Compound  Symmetry  Functional  Hill shear modulus [GPa]  Aggregate Young's modulus Y (VRH) [GPa]  ν_VRH  Polycrystalline longitudinal elastic wave velocity v_l [km/s]  Transverse wave speed c_T in a polycrystalline solid [km/s]  θ_D from the mean sound velocity [K]
CuIr3 intermetallic  Cmmm  PET-MAD-S 1.6 (machine-learned potential)  132.7  336.6  0.269  4.657  2.620  362.3